Computed values

When a Ga atom (bonded to 4 O; 3.08 Å from the defect) at interstitial H (charge -1; as H on metal; nearest metals Ga at 1.6 Å, Zn at 2.0 Å, Zn at 2.4 Å, Ga at 3.1 Å and Zn at 3.1 Å) in a-InGaZnO$_{4}$ obtained at a quenching rate of 3 K ps⁻¹ is calculated with r2SCAN (remark: not checked against measurements; a learned potential made the glass; usually not the lowest form at this charge; without the cell's charged background, about 0.2 eV higher per unit of positive charge; with the core hole its sign may differ), the initial-state Ga 1s binding-energy shift (relative to its element's mean in the defect-free film) is 0.25 eV and the initial-state Ga 1s binding-energy shift (relative to the same atom without the defect) is 0.07 eV.